DFT results

formula; space group; case; theory; remark; result
theta-Al2O3; -; Mg–N complex (Mg(Al)–N(O)), in its lowest form at each charge; DD-r²SCAN; "the supercell may bias an open shell's anisotropy; not checked against measurements"; "sensitivity of the defect formation energy to biaxial tensile strain in the (001) plane, charge state +1, electron chemical potential at the VBM -138 meV/%; slope of defect formation energy vs. tensile strain, uniaxial stress along [100], charge +1, Fermi level at the valence band edge 31 meV/%"
polar orthorhombic HfO2; Pca2_1, #29; Sr–Sr complex (Sr(Hf)–Sr(Hf)), in its lowest form at each charge; DFT (r2SCAN); "the supercell may bias an open shell's anisotropy; not checked against measurements"; "sensitivity of the defect formation energy to biaxial tensile strain in the (001) plane, charge state -1, electron chemical potential at the VBM -457 meV/%; slope of defect formation energy vs. tensile strain, uniaxial stress along [100], charge -1, Fermi level at the valence band edge -100 meV/%"